An O atom (in Cl2HMoO2; bonded to Mo) of the adsorbed product of the step O-MoOCl3* + H2O → O-MoOCl2(OH)* + HCl (earlier: MoOCl4 binds at O-H and loses Cl as HCl) on SiO2(101) (α-cristobalite, single SiOH: 4.9 nm⁻²) (adsorbed at an areal density of 0.61/nm²) was studied in PBEsol ΔSCF on r2SCAN+rVV10 geometries (remark: its lab check passed, but had no case like this; the product may have lower forms), where its binding energy E_b of the oxygen 1s level with respect to the vacuum level of the surface without adsorbates (calibrated to one measured line) equals 537.64 eV and its binding energy offset of the oxygen 1s photoemission peak from the substrate's own peak equals -0.30 eV.
fluorinated monoclinic HfO2(001), with 7.6 bridging F per nm² was studied in HSE06 ΔSCF on r2SCAN+rVV10 geometries (remark: its lab check passed, but had no case like this; one of several forms of this termination; the surface is metastable, as it has a lower form), where its O 1s binding energy (interior line, about 5 Å deep, referenced to the vacuum level, calibrated to one measured line) equals 536.48 eV.